DFT results

Q: What does r2SCAN+rVV10 give for a surface Mo atom (bonded to O and 10 Mo, and to C of the adsorbate; 1.1 Å below the adsorbate-free surface's top heavy atom) beside intact adsorbed MeCHO on Mo(110), with half a layer of O in threefold hollows (2×1) (coverage 0.89 per nm²)?
A: The Mo–O bond length is 2.05 Å, the Mo-Mo bond length (min) is 2.59 Å, the max. Mo-Mo bond distance is 3.25 Å and the Mo(surface)-C(adsorbate) bond distance is 2.69 Å.